compound  symmetry  case  functional  remark  formation enthalpy [eV/atom]
FeCo2NiPd  P-1  P-1 ordering, 80% unlike pairs  MS1  doubtful: it includes the strain energy of another functional's geometry  0.0
LaPd6As  P4/mmm  -  DFT (PBEsol)  -  -0.5
CaOsF6  R-3m  -  SevenNet-0 (machine-learned potential)  -  -2.4
Al2NiAg3  C2/m  -  HSE06 hybrid DFT  doubtful: it relaxed to a cell whose proportions differ from the given one's by over 8%  -0.1
NaGaSi  P4/nmm  -  r2SCAN meta-GGA  -  -0.1
YScN2  C2  -  DFT (PBEsol)  -  -1.9
Zr3S4Te2  P-3m1  -  MS-PBEl  doubtful: it includes the strain energy of another functional's geometry  -1.3
RuPt4Ni3  I4/mmm  -  DFT-LDA  doubtful: it includes the strain energy of another functional's geometry  0.0
Sc2GeSe  Fmmm  -  r2SCAN meta-GGA  -  -1.4
La3LuPt4Sn2  Amm2  -  DFT (PBEsol)  -  -1.1
YBi2Cu3O6  C2/m  -  r2SCAN meta-GGA  -  -1.5
CrSn2  Fddd  -  SevenNet-0 (machine-learned potential)  -  0.1
Zr4SiN5  R-3m  -  rMS-RPBEl  -  -1.2
In3B3N4P2  P3m1  -  DFT-LDA  doubtful: it includes the strain energy of another functional's geometry  -0.2
Ti2Pt6B  Fm-3m  -  SevenNet-l3i5 (machine-learned potential)  -  -0.7
Ti2Mo2Ru  I4/mmm  -  DFT-LDA  doubtful: it includes the strain energy of another functional's geometry  -0.4
KFeAlH6  P312  -  DFT (PBEsol)  -  -0.3
CoReS4  Cmmm  -  TPSS  doubtful: it includes the strain energy of another functional's geometry  -0.1
K2Tl3  I4/mmm  -  r2SCAN meta-GGA  -  -0.1
W2RhAl3  R-3m  -  r2SCAN meta-GGA  -  -0.4
YPtP  P-6m2  -  LAK  -  -1.5
Sc6PtSe2  P-62m  -  r2SCAN+SOC  -  -1.1
KTi2NbO6  C2/m  -  r2SCAN meta-GGA  -  -2.9
BiSb3S3Te3  Imm2  -  MACE-MPA-0 (machine-learned potential)  doubtful: it relaxed to a cell whose proportions differ from the given one's by over 8%  0.0
Cu2PbSeS2  Cc  -  DFT-LDA  -  -0.2
Cu3ZnAl2  Imma  -  r2SCAN meta-GGA  -  -0.2
YZnAl  P63/mmc  -  BEEF-vdW  -  -0.5
Pb3Hg3SeTe5  Cm  -  DFT-LDA  doubtful: it includes the strain energy of another functional's geometry  -0.2
Pt2Re2Se5Te3  P3m1  -  r2SCAN+D3(BJ)  doubtful: it includes the strain energy of another functional's geometry  0.0
NbIr2  C2/m  -  BEEF-vdW  -  -0.4
ZrNb2MoS8  P3m1  -  SCAN  doubtful: it includes the strain energy of another functional's geometry  -1.2
NbSi7C8  P3m1  -  OFR2  doubtful: it includes the strain energy of another functional's geometry  -0.2